First-principles data

A neutral V_In center (site 1 of 3) in rhombohedral In3GaO6 (No. 146) (40 atoms/cell) was studied in PBEsol+D3, where its net spin moment of the cell equals 3 μB and its largest spin moment on one atom equals 0.440 μB. Within r²SCAN+rVV10, Ga substituting for Sn in SnGe2O6 (C2/c) (1 in 4) is found to have a net spin moment of the cell of 1 μB and a largest spin moment on one atom of 0.244 μB. Within optB88-vdW, Sb substituting for S (site 1 of 3) in TiSnS3Se (P3m1) (under +1.6% of biaxial strain in the (0001) plane, 1 in 12) (remark: doubtful) is found to have a net spin moment of the cell of 0.084 μB and a largest spin moment on one atom of 0.030 μB. A N_O center (site 1 of 3) in B-Ta2O5 (x_N = 10%) was studied in SCAN, where its net spin moment of the cell equals 1 μB and its largest spin moment on one atom equals 0.548 μB. A Nb_Zr center (site 2 of 2) in orthorhombic HfZr3O8 (No. 25) (1/6 substitution) was studied in DFT (PBE), where its net spin moment of the cell equals 1 μB and its largest spin moment on one atom equals 0.739 μB. A N_O center (site 3 of 3) in n = 2 Ruddlesden–Popper Sr3Ti2O7 (x_N = 14.3%) was studied in DFT (PBE), where its net spin moment of the cell equals 1 μB and its largest spin moment on one atom equals 0.567 μB. Within RPBE, a neutral V_Y center in monoclinic YTaO4 (No. 4) (24 atoms/cell) is found to have a net spin moment of the cell of 1 μB and a largest spin moment on one atom of 0.382 μB. In substituting for Pt in Cs2PtI6 (Fm-3m) (1 in 4) was studied in DFT (PBEsol) (remark: doubtful), where its net spin moment of the cell equals 0.379 μB and its largest spin moment on one atom equals 0.019 μB. Within DFT-LDA, a N_O center (site 1 of 3) in monoclinic GeSi2O6 (No. 5) (x_N = 16.7%) is found to have a net spin moment of the cell of 1 μB and a largest spin moment on one atom of 0.304 μB. Within DFT (PBE), a neutral V_Sn center in rhombohedral SnSi4C5 (No. 160) (40 atoms/cell) (remark: doubtful: the moment doesn't fit the electron count, so bands are partly filled on this k-mesh) is found to have a net spin moment of the cell of 1.127 μB and a largest spin moment on one atom of 0.340 μB. Within DFT (PBEsol), a neutral V_I center in orthorhombic Cs3BrI2 (No. 65) (24 atoms/cell) (remark: doubtful) is found to have a net spin moment of the cell of 0.930 μB. Within DFT (PBE), a Bi_Si center (site 1 of 2) in tetragonal HfZrSi2O8 (No. 119) (1/6 substitution) is found to have a net spin moment of the cell of 1 μB and a largest spin moment on one atom of 0.314 μB. A C_N center (site 1 of 3) in orthorhombic BaSi6N8 (No. 44) (x_C = 6.25%) was studied in r²SCAN+D4, where its net spin moment of the cell equals 1 μB and its largest spin moment on one atom equals 0.334 μB. A neutral V_Ge center in tetragonal Li2Be2GeS (No. 99) (24 atoms/cell) was studied in hybrid DFT (HSE06) (remark: doubtful), where its net spin moment of the cell equals 0.250 μB and its largest spin moment on one atom equals 0.022 μB. Within DFT-LDA, an Al_Pb center in orthorhombic BaPbZr2O6 (No. 25) (1/4 substitution) (remark: doubtful) is found to have a net spin moment of the cell of 0.004 μB and a largest spin moment on one atom of 0.001 μB. Within HSEsol, Cl substituting for O (next to 1 Ti) in tetragonal PbTiO3 (P4mm) (5.56% Cl) is found to have a net spin moment of the cell of 0.999 μB and a largest spin moment on one atom of 0.727 μB. Within DFT (r2SCAN), a B_Si center (site 1 of 3) in monoclinic Sn3Si3N8 (No. 6) (1/6 substitution) is found to have a net spin moment of the cell of 1 μB and a largest spin moment on one atom of 0.254 μB. Within DFT (PBEsol), In substituting for Si in 3C-SiC (F-43m) (1 in 16) (remark: doubtful) is found to have a net spin moment of the cell of 0.255 μB and a largest spin moment on one atom of 0.012 μB. Se substituting for Cl in Ba2F2BrCl (P4mm) (1 in 4) was studied in DFT (r2SCAN), where its net spin moment of the cell equals 1 μB and its largest spin moment on one atom equals 0.503 μB. A neutral V_La center in double perovskite La2CrFeO6 (No. 148) (30 atoms/cell) was studied in DFT (PBEsol), where its net spin moment of the cell equals 9 μB and its largest spin moment on one atom equals 3.582 μB. Within DFT (PBEsol), a neutral V_Ga center (site 5 of 5) in trigonal InGa5N6 (No. 156) (36 atoms/cell) is found to have a net spin moment of the cell of 2.975 μB and a largest spin moment on one atom of 0.256 μB. Within DFT (PBEsol), a Se_I center in vacancy-ordered double perovskite Rb2PtI6 (1/24 substitution) (remark: doubtful: the moment doesn't fit the electron count, so bands are partly filled on this k-mesh) is found to have a net spin moment of the cell of 1.153 μB and a largest spin moment on one atom of 0.470 μB. Within DFT (PBE), As substituting for Sn (site 3 of 4) in SiSn (Pmm2) (25% As) (remark: doubtful) is found to have a net spin moment of the cell of 0.163 μB and a largest spin moment on one atom of 0.044 μB. Within PW91, an Al_C center in calcite CaCO3 (x_Al = 25%) is found to have a net spin moment of the cell of 1.002 μB and a largest spin moment on one atom of 0.264 μB.